First-principles data

- PbCu2O2 (C2/c): r2SCAN+U bulk modulus K 57 GPa
- monoclinic SrAg₂MnV₂O₈ (C2/c): r2SCAN+U (remark: the magnetic order is undecided) largest local moment 4.16 μB, spontaneous magnetization 0.31 T, energy advantage of parallel spin alignment over the best alternative arrangement 0.0 meV per magnetic atom
- Cu3ScSe3 (R-3), (10-11) surface: r2SCAN specific surface energy 0.42 J/m²
- Y2Cu2Ge3 (Cmcm): r2SCAN enthalpy of formation -0.68 eV per atom
- YZr4N5 (I4/m): r2SCAN density ρ 6.97 g/cc, signed distance to the hull of all other phases (positive above) 30 meV/atom, atomisation energy per atom 7.01 eV per atom, total density of states (TDOS) at E_F 0.31 per eV per atom
- monoclinic TiTa₂C₂ (C2/c): the bands' velocities (r2SCAN, with PBEsol's spin-orbit correction) Drude plasma energy at the r2SCAN level, with any correction for the spin-orbit interaction 3.33 eV
- CdSiP2 (I-42d), temperature: 300, bands: hse06, carriers: holes, doping: 19: AMSET (r2SCAN's bands fitted to HSE06's, with spin-orbit coupling) fraction of hole scattering due to polar phonons in the pure crystal at 300 K 93 %, inverse hole lifetime due to polar phonons in the impurity-free crystal at 300 K 15.8 per ps, thermoelectric power from AMSET for 10¹⁹ holes/cm³ at 300 K 207 μV/K
- La4O4Se2S (Amm2): r2SCAN+rVV10 V/N 20.4 A^3/atom
- cubic La₃SnC (Pm3̄m): the Boltzmann equation for a metal (r2SCAN, scaled by Ziman's formula, with PBEsol's spin-orbit correction) phonon-limited resistivity at 77 K from the Ziman formula (r2SCAN, including any spin-orbit correction) 16.50 μΩ·cm
- W3As2O12 (P21/c): HSE06 electronic dielectric constant 3.51, frequency of the lowest-lying optic mode at the zone centre 32 1/cm, maximum phonon frequency ω_max at Γ (with NAC) 1056 1/cm
- hexagonal SrCaCd₄ (P6/mmm): r2SCAN magnetic moment 0.00 Bohr magnetons per atom
- LaInO (P4/nmm): r2SCAN modulus of rigidity 15 GPa, Young's modulus of elasticity 41 GPa